First-principles data

Calculations on the reaction Ni(CH3CH(CH2)CH3)Cl* → NiCl* + CH3CH(CH2)CH3* on Al/Ni-terminated NiAl(110) with rev-vdW-DF2 yield a Ni-C distance in the transition state (breaking bond) of 2.88 Å, a magnitude of the transition state's imaginary frequency (rigid slab) of 92 cm-1, a net Bader charge on the adsorbate in the transition state of -1.65 e and a zero-point correction to the forward barrier of -0.04 eV.